* cubic AsIn4P3 (P-43m), Br_{P}, chemically ordered alloy: r²SCAN+rVV10 with HSE06 band edges highest stable charge 2 e, lowest stable charge 0.00 e
* bare AlN(10-10) surface with no adsorbates, band of the antisymmetric C-H stretch of CH3 bonded to N (mixed with the C-H stretch of CH3 bonded to N; the 3rd highest in wavenumber of 3 such; 2 modes per cell) at the reacting site after the step Hf(NMe2)4 → Hf(NMe2)3* + NMe2*, cell covering 0.9 square nanometres: DFT (PBEsol) (remark: the product may have lower forms) mean length of the stretching bonds 1.114 Å
* reaction Co(Me-amd)2* + O* → Co(Me-amd)* + CH3NC(CH3)(O)NCH3* on Co(0001), Me-amd: N,N'-dimethylacetamidinate: r²SCAN+rVV10//rev-vdW-DF2 (remark: the same calculation in rev-vdW-DF2 missed its lab check; its magnetic state may differ from rev-vdW-DF2's; the saddle has no imaginary mode on a rigid slab; the barrier may be too low, as DFT didn't follow the whole path; DFT didn't follow the whole path) activation barrier from the separately adsorbed reactants 1.28 eV
* reaction Hf(HN(CH3)2)(N(CH3)2)Cp(NH)* → Hf(N(CH3)2)Cp(NH)* + HN(CH3)2* on Hf/N-terminated HfN(100): rev-vdW-DF2 (remark: this method puts whole depositions too far uphill) reaction energy (each species adsorbed separately) -1.20 eV